Calculated properties

r²SCAN predicts that a neutral germanium-on-silicon antisite (site 1 of 2) in GeSi3O8 in Cmmm (supercell of 24 atoms) has an average outward displacement of the defect's nearest neighbors of 0.065 Å and a maximum atomic displacement in the host lattice of 0.080 Å. PBE predicts that D03 WTa3 has a bulk modulus B of 222 GPa. r²SCAN predicts that the (11-20) face of Si2GeSn in P3m1 (8.1 Å layer with hydrogen surface passivation) has an E_vac − E_VBM of 4.9 eV. PBE gives manganese(III) arsenate in Cmcm a theoretical density of 4.420 g cm⁻³, an average nearest-neighbor distance of 1.752 Å, a unit-cell edge length a of 5.534 Å, a length of lattice vector b of 8.058 Å, a c of 6.532 Å and a mean nearest-neighbour (NN) distance of arsenic for a coordination number of 4 of 1.730 Å. PBEsol predicts that the (100) face of Be4CdSe5 in I-4m2 (5.6 Å slab) has a surface energy of 0.6 J m-2. PBE gives the (110) surface of HfTiSi4 in F222 (4.3 Å film) a workfunction of 3.6 eV. LDA predicts that the (010) face of VTiO4 in Cmmm (13.0 Å slab) has a workfunction of 5.5 eV. r²SCAN gives CaF2-type platinum dialuminide a Γ-point frequency of the computational cell's topmost phonon branch of 321.8 1/cm. PET-OMat-S (machine-learned potential) gives the (100) face of InHg2 in I4/mmm (9.2 Å slab) a surface energy of 0.3 J m-2. HSE06@PBE predicts that the (100) face of HgCd2Mg2TeSe4 in C2 (14.5 Å slab) (remark: doubtful: the cells may differ in a second way, such as a distortion that only some of them made, so their differences needn't come from the stated change) has a calculated electronic band gap of 1.8 eV. PBE+D3(BJ) predicts that arsenic substituting for sulfur in HfSTe in P3m1 (1 in every 9 substituted) has a substitution energy of 1.9 eV. HSE06@PBE gives iodine substituting for selenium (site 1 of 3) in PbPSe3 in P21/c (1 in every 24 substituted) a calculated largest spacing between adjacent energy levels near the Fermi level of 0.929 eV, a calculated HOMO-LUMO gap of 0.741 eV, a total spin moment ms of the cell of 0.999 μB and a largest single-site spin moment (m_max) of 0.159 μB. In the lab, undoped PbPSe3 (P21/c) shows a band gap of 1.88 eV.